Calculated properties

GGA-PBEsol predicts that RuLiZn2 [No. 123] has a phonon-limited resistivity at 300 K of 7.2 μΩ cm. r2SCAN+D3(BJ)-ATM predicts that MgZn2SSe2 [Cm] has an electron effective mass of 0.18 electron masses.